Computed values

| compound | symmetry | case | method | remark | formation energy [eV] |
|---|---|---|---|---|---|
| ScRu3Sn2 | P-3m1 | neutral Ru vacancy (next to 6 Ru, 1 Sc and 7 Sn), 36-atom cell, from the pure elements | PET-MAD-S 1.6 (machine-learned potential) | - | 0.7 |
| La2AgAu3Sn4 | P-4m2, #115 | neutral tin vacancy (site 1 of 3), 30-atom cell, chemical potentials of the pure elements | N12 | doubtful: it includes the strain energy of another functional's geometry | 1.4 |
| Nb8Mn | I4/mmm, #139 | neutral nitrogen interstitial, Mn-rich limit, 27-atom supercell | PET-OMat-S (machine-learned potential) | - | -2.1 |
| MgLaSb2 | P4/nmm, #129 | neutral magnesium-on-antimony antisite defect (8-fold site), 32-atom cell, chemical potentials of the pure elements | PET-OMat-S (machine-learned potential) | - | 1.0 |
| Cd5STe4 | Cm, #8 | neutral tellurium vacancy (site 4 of 4), 30-atom cell, chemical potentials of the pure elements | DFT-LDA | doubtful: it includes the strain energy of another functional's geometry | 3.2 |
| InAl3As3Sb | P1, #1 | neutral antimony-on-aluminum antisite defect (next to 2 As and 2 Sb), 32-atom cell, chemical potentials of the pure elements | r2SCAN+rVV10 | - | 2.6 |
| Cd3Zn5S4Se4 | P3m1, #156 | neutral cadmium vacancy (site 2 of 3), 48-atom cell, chemical potentials of the pure elements | PET-OMat-S (machine-learned potential) | - | 2.3 |
| Ba2PdCu3Sb4 | P-4m2, #115 | neutral barium vacancy, 30-atom cell, chemical potentials of the pure elements | r2SCAN+SOC | doubtful: it includes the strain energy of another functional's geometry | 4.0 |
| Ba4SbTe2Br | I4/mmm, #139 | neutral antimony-on-tellurium antisite defect, 40-atom cell, chemical potentials of the pure elements | r2SCAN+SOC | - | 2.3 |
| Y2ZrZn3 | P-3m1, #164 | neutral zirconium-on-yttrium antisite defect, 36-atom cell, chemical potentials of the pure elements | DFT (PBEsol) | - | 0.1 |
| VPt2Se4Te2 | C2/m, #12 | neutral copper interstitial, 27-atom cell, chemical potentials of the pure elements | PET-OMat-S (machine-learned potential) | doubtful: it includes the strain energy of another functional's geometry | 0.6 |
| Ti2Ta2Ru3Cu | R3m, #160 | neutral tantalum-on-ruthenium antisite defect (site 2 of 3), 32-atom cell, chemical potentials of the pure elements | r2SCAN+D3(BJ)-ATM | doubtful | 0.8 |
| Pd12Ag3Cu | P4/mmm, #123 | neutral palladium vacancy (site 2 of 5), 32-atom cell, chemical potentials of the pure elements | r2SCAN meta-GGA | - | 1.2 |
| copper(I) iodide | - | neutral copper vacancy in a sheet, I-rich limit, 36-atom supercell | DFT (PBEsol) | - | -0.7 |
| VCr3 | Cmcm | neutral Cr vacancy (next to 4 Cr and 4 V), 32-atom cell, V-rich | MS-B86bl | doubtful: it includes the strain energy of another functional's geometry | 3.2 |
| FrRb2Ag3Sb2 | R-3m, #166 | neutral rubidium-on-silver antisite defect, 32-atom cell, chemical potentials of the pure elements | r2SCAN meta-GGA | - | 0.9 |
| HoCu2Si2 | I4/mmm, #139 | neutral holmium vacancy, 25-atom cell, chemical potentials of the pure elements | DFT (PBEsol) | - | 4.5 |
| Sb2SeTe2 | P-1, #2 | neutral selenium-on-tellurium antisite defect (site 3 of 3), 30-atom cell, chemical potentials of the pure elements | HSE06+D3(BJ) | doubtful: it includes the strain energy of another functional's geometry | -0.2 |
| W2Ir3Zn | P4/mmm, #123 | neutral tungsten-on-zinc antisite defect, 24-atom cell, chemical potentials of the pure elements | r2SCAN meta-GGA | doubtful | 0.8 |
| LiCl2 | P-1 | neutral Cl-on-Li antisite, 24-atom cell, Li-rich | DFT (PBEsol) | - | 6.1 |
| Hf2NbSe2Te4 | P3m1 | neutral Se vacancy (site 1 of 2), 36-atom cell, from the pure elements | rVV10 | - | 3.9 |
| LaZnF5 | C2/c, #15 | neutral zinc self-interstitial, 28-atom cell, chemical potentials of the pure elements | SevenNet-0 (machine-learned potential) | - | 2.2 |
| Zr3TiWSi3 | P-6c2, #188 | neutral zirconium self-interstitial, 32-atom cell, chemical potentials of the pure elements | HSE06 hybrid DFT | doubtful: it includes the strain energy of another functional's geometry | 4.2 |
| Ti5TaN6 | C2/m, #12 | neutral helium interstitial, 36-atom cell, chemical potentials of the pure elements | BEEF-vdW | doubtful: it includes the strain energy of another functional's geometry | 5.3 |
| InSnSe3 | P-1, #2 | neutral tin self-interstitial, 30-atom cell, chemical potentials of the pure elements | PET-OMat-S (machine-learned potential) | - | -0.4 |
| ScAlN2 | P2/m, #10 | neutral nitrogen vacancy (site 2 of 4), 48-atom cell, chemical potentials of the pure elements | r2SCAN meta-GGA | - | 4.3 |
| Pd5AuAg2 | Pbam | neutral Ag vacancy, 32-atom cell, from the pure elements | SevenNet-l3i5 (machine-learned potential) | - | 1.3 |
| Zr3InB | Pm-3m, #221 | neutral zirconium vacancy, 35-atom cell, chemical potentials of the pure elements | DFT-LDA | doubtful: it includes the strain energy of another functional's geometry | 3.8 |
| Ca4La | R-3m, #166 | neutral calcium vacancy (next to 12 Ca), Ca-rich limit, 35-atom supercell | HSE06 hybrid DFT | doubtful: it includes the strain energy of another functional's geometry | 1.1 |
| TaNbV2O10 | P1, #1 | neutral vanadium vacancy (5-fold site), 28-atom cell, chemical potentials of the pure elements | r2SCAN+D3(BJ) | doubtful: it includes the strain energy of another functional's geometry | 12.2 |
| TiNbNi | Ima2 | neutral Nb vacancy, 24-atom cell, from the pure elements | HSE06 hybrid DFT | doubtful: it includes the strain energy of another functional's geometry | 2.5 |
| GaAl3As4 | I-42m | neutral Ga-on-Al antisite (site 2 of 2), 32-atom cell, from the pure elements | MACE-MPA-0 (machine-learned potential) | - | 0.3 |